Computed values

DFT (PBEsol) predicts that In substituting for Si (next to 4 Ir and 1 Si) in La2Ir3RhSi4 [C222] (1 in 12) has a density of states within about 0.4 eV of the Fermi level of 0.442 states/eV per atom.